Simulation summary

crystal, system, functional, remark, "monolayer thickness (from the uncoated surface's top atom to the molecules', not counting H) [Å]"
bare Al(111) substrate, "ordered monolayer of the phosphonic acid C8H19O3P (R-PO(OH)2 → RPO3* + H2, R = octyl), surface density 3.63 molecules per nm², 1 in each cell", rev-vdW-DF2, this kind of calculation missed its lab check, 9.9
adsorbate-free rutile-type SnO2(110), "ordered monolayer of the carboxylic acid C12H24O3 (R-COOH → RCOO* + H*, R = 11-hydroxyundecyl, H* on a surface anion), surface density 4.66 molecules per nm², 2 in each cell", rev-vdW-DF2, "this kind of calculation missed its lab check; sensitive to the slab's thickness; not every molecule is bonded to the surface; protons moved, so the layer isn't quite the equation's product", 13.8
bare rutile GeO2(110), "ordered monolayer of the sulfonic acid C18H38O3S (R-SO3H → RSO3* + H*, R = octadecyl, H* on a surface anion), 2.8 molecules per nm², 1 per cell", rev-vdW-DF2, this kind of calculation missed its lab check; sensitive to the slab's thickness, 13.9
bare Ag(111) substrate, "ordered monolayer of the carboxylic acid C8H8O2 (R-COOH → RCOO* + ½ H2, R = benzyl), surface density 4.63 molecules per nm², 2 in each cell", rev-vdW-DF2, this kind of calculation missed its lab check, 7.6
bare (100) surface of TiN, "ordered monolayer of the alcohol C8H18O (R-OH → RO* + ½ H2, R = octyl), surface density 4.48 molecules per nm², 2 in each cell", rev-vdW-DF2, this kind of calculation missed its lab check, 9.5
bare Au(111) substrate, "ordered monolayer of the carboxylic acid C7H5F9O2 (R-COOH → RCOO* + ½ H2, R = 1H,1H,2H,2H-perfluorohexyl), surface density 3.43 molecules per nm², 1 in each cell", rev-vdW-DF2, this kind of calculation missed its lab check; without the herringbone reconstruction, 10.0
adsorbate-free rutile-type TiO2(110), "ordered monolayer of the sulfonic acid C6H6O3S (R-SO3H → RSO3* + H*, R = phenyl, H* on a surface anion), surface density 5.23 molecules per nm², 2 in each cell", rev-vdW-DF2, "this kind of calculation missed its lab check; sensitive to the slab's thickness; not every molecule is bonded to the surface; protons moved, so the layer isn't quite the equation's product", 6.5
bare Pt(111) substrate, "ordered monolayer of the alcohol C18H38O (R-OH → RO* + ½ H2, R = octadecyl), surface density 4.28 molecules per nm², 2 in each cell", rev-vdW-DF2, this kind of calculation missed its lab check, 19.1